Calculated properties

[LDA] Zr4Te3Se5 [Cm] (remark: doubtful: it includes the strain energy of another functional's geometry): energy of mixing from ZrTe2 and ZrSe2 in the P-3m1 structure = 11.59 meV/atom